Simulation summary

crystal & symmetry & functional & remark & mixing enthalpy with respect to I4/mmm ScPd$_{8}$ and I4/mmm ZrPd$_{8}$ [meV atom⁻¹] \\
\hline
ZrScPd16 & C2/m & HSE12s & doubtful: it includes the strain energy of another functional's geometry & -0.294 \\